| crystal | system | theory | remark | specific resistance added to the clean boundary's [fΩ m²] | specific resistance [fΩ m²] | mean electron reflection probability [%] | Landauer conductance per area [×10¹⁵ S/m²] |
|---|---|---|---|---|---|---|---|
| Ag at the Σ3 (112)[1-10] symmetric tilt grain boundary (coherent twin) in bcc Mo | substituting for Mo, 8.22 solute atoms per nm² | r2SCAN + Landauer transport | this method missed its lab check on pure metals' clean boundaries; the solute changed the boundary's structure; may not be converged | 0.399 | 1.06 | 55.9 | 0.5279 |
| P solute at the Σ9 (221)[1-10] STGB in fcc Cu | replacing Cu, 1.3 solute atoms per nm² | r2SCAN + Landauer transport | this method missed its lab check on pure metals' clean boundaries; may not be converged | 0.078 | 0.328 | 27.2 | 0.8298 |